amorphous form of InGaZnO₄, Ga atom (bonded to 5 O at 1.89 to 2.07 Å), pristine structure from quench run 1 | LAK on r2SCAN geometries (remark: such values missed their lab check; a learned potential made the glass) | ⁷¹Ga quadrupolar coupling constant C_Q -21.2 MHz